Simulation summary

We ran DFT-r2SCAN on cesium rubidium plutonium oxide (Cs4RbPu3O12) in I4/mmm, no. 139 and found that its effective valence band density of states (300 K) is 1.8e+20 cm^-3, its valence-band separation Ev1 − Ev2 within the VBM spin channel is 0.01 eV and its ΔE to VB top of opposite spin is 0.69 eV.
We ran DFT-r2SCAN on rubidium americium oxide (Rb3AmO4) in P2/c, no. 13 and found that its effective valence band density of states (300 K) is 3.1e+20 cm^-3, its valence-band separation Ev1 − Ev2 within the VBM spin channel is 0.00 eV and its ΔE to VB top of opposite spin is 1.01 eV.
When LiCu(SO4)(OH) in P2_1/m, no. 11 is calculated with DFT-r2SCAN, the effective valence band density of states (300 K) is 6.5e+20 cm^-3, the valence-band separation Ev1 − Ev2 within the VBM spin channel is 0.10 eV and the ΔE to VB top of opposite spin is 0.01 eV.
When RbLiCu2(SO4)2(OH)·H2O in Cm, no. 8 is calculated with DFT-r2SCAN, the effective valence band density of states (300 K) is 8.4e+20 cm^-3, the valence-band separation Ev1 − Ev2 within the VBM spin channel is 0.80 eV and the ΔE to VB top of opposite spin is 0.91 eV.
We ran DFT-r2SCAN on NdCrOS2 in C2/m and found that its effective valence band density of states (300 K) is 7.3e+18 cm^-3, its valence-band separation Ev1 − Ev2 within the VBM spin channel is 0.67 eV and its ΔE to VB top of opposite spin is 0.06 eV.
We ran DFT-r2SCAN on YRuF6 in R-3 and found that its effective valence band density of states (300 K) is 1.3e+21 cm^-3, its valence-band separation Ev1 − Ev2 within the VBM spin channel is 0.00 eV and its ΔE to VB top of opposite spin is 0.43 eV.
When potassium nickel palladium fluoride (K2NiPd3F12) in P1, no. 1 is calculated with r²SCAN+U, the effective valence band density of states (300 K) is 1.4e+20 cm^-3, the valence-band separation Ev1 − Ev2 within the VBM spin channel is 0.59 eV and the ΔE to VB top of opposite spin is 0.02 eV.
We ran r²SCAN+U on silver cobalt scandium fluoride (AgCoScF6) in P-31c, no. 163 and found that its effective valence band density of states (300 K) is 8.9e+20 cm^-3, its valence-band separation Ev1 − Ev2 within the VBM spin channel is 0.00 eV and its ΔE to VB top of opposite spin is 0.06 eV.
We ran r²SCAN+U on CsK2CrO4 in I-42m and found that its effective valence band density of states (300 K) is 6.1e+20 cm^-3, its valence-band separation Ev1 − Ev2 within the VBM spin channel is 2.32 eV and its ΔE to VB top of opposite spin is 2.39 eV.
When thallium gallium uranium bromide (TlGaUBr6) in P-31c, no. 163 is calculated with r²SCAN+U, the effective valence band density of states (300 K) is 1.3e+19 cm^-3, the valence-band separation Ev1 − Ev2 within the VBM spin channel is 0.17 eV and the ΔE to VB top of opposite spin is 0.36 eV.
We ran r²SCAN+U on Rb2Ni(SO4)2·6H2O in P21/c and found that its effective valence band density of states (300 K) is 2.7e+20 cm^-3, its valence-band separation Ev1 − Ev2 within the VBM spin channel is 0.00 eV and its ΔE to VB top of opposite spin is 0.24 eV.
We ran r²SCAN+U on Cs3UI2Cl6 in C2/m and found that its effective valence band density of states (300 K) is 2.9e+20 cm^-3, its valence-band separation Ev1 − Ev2 within the VBM spin channel is 0.01 eV and its ΔE to VB top of opposite spin is 0.00 eV.
We ran r²SCAN+U on actinium protactinium molybdenum oxide (AcPaMo2O8) in I-4, no. 82 and found that its effective valence band density of states (300 K) is 5.5e+20 cm^-3, its valence-band separation Ev1 − Ev2 within the VBM spin channel is 0.20 eV and its ΔE to VB top of opposite spin is 1.87 eV.
When cesium lithium iridium fluoride (CsLiIrF6) in P312, no. 149 is calculated with DFT-r2SCAN, the effective valence band density of states (300 K) is 1.3e+21 cm^-3, the valence-band separation Ev1 − Ev2 within the VBM spin channel is 0.01 eV and the ΔE to VB top of opposite spin is 0.26 eV.
We ran r²SCAN+U on Li2Tl3MoF9 in P-3m1 and found that its effective valence band density of states (300 K) is 6.1e+20 cm^-3, its valence-band separation Ev1 − Ev2 within the VBM spin channel is 0.00 eV and its ΔE to VB top of opposite spin is 0.52 eV.
When Ra2NpS6 in P42/nmc is calculated with r²SCAN+rVV10, the effective valence band density of states (300 K) is 1.1e+20 cm^-3, the valence-band separation Ev1 − Ev2 within the VBM spin channel is 0.00 eV and the ΔE to VB top of opposite spin is 0.23 eV.